Simulation summary

Task: estimate the r2SCAN+U result for BiRuO4 (space group P21/c).
Answer: largest atomic moment 1.42 μB, magnetisation 0.00 T and lead of parallel spins over the best other order -115 meV per magnetic atom